Calculated properties

Task: estimate the MACE-MPA-0 (machine-learned potential) result for Hf4Zr3TiO4 (Cm).
Answer: shear modulus (VRH average) 67.20 GPa, Young's modulus (Voigt–Reuss–Hill average) 178.4 GPa, max. Γ phonon freq. (computed cell) 368.2 cm-1, energy relative to the composition-weighted average of HfTiO and HfZrO in their P2/m forms 9.670 meV atom⁻¹, ν_VRH 0.327 and aggregate compressional wave velocity V_P 5.143 km/s

Task: estimate the PBEsol result for a (100) thin film of LaRhPdP2 (around 8 Å in thickness, indices relative to the ordered structure's axes).
Answer: a-axis length 4.222 angstrom, b lattice parameter 9.499 angstrom, average nearest-neighbour interatomic distance 2.482 angstrom and out-of-plane distance between the outermost atoms 6.655 angstrom

Experimentally, bulk NiS2 (vaesite, Pa-3) has a band gap of 0.27 eV (300 K, approximate value).
Task: estimate the PBEsol result for the (100) nickel disulfide surface (No. 58) (film thickness 13.6 Å).
Answer: calculated energy band gap 0.00 eV

Task: estimate the r²SCAN result for CaMg6Y (No. 187).
Answer: a-axis length 6.774 angstrom and c-axis length 5.215 angstrom

Task: estimate the v2-sregTM result for the (100) AuAl surface (No. 62) (film thickness 9.3 Å) (remark: doubtful).
Answer: density of states within about 0.2 eV of the Fermi energy 0.425 states/eV per atom

Q: What does r²SCAN give for the (110) La4Pd2Sn5 surface (No. 12) (film thickness 8.6 Å)?
A: The density of states within about 0.2 eV of the Fermi energy is 0.578 states/eV per atom.

Task: estimate the HSE06 result for the (001) Pt2Pd8Sn surface (No. 12) (film thickness 5.9 Å).
Answer: density of states within about 0.2 eV of the Fermi energy 0.639 states/eV per atom

Task: estimate the r2SCAN+rVV10 result for Ga2V2O7 (No. 12).
Answer: m_h* (harmonic average over directions) 1.290 m0 and maximum site-projected spin moment 0.820 Bohr magnetons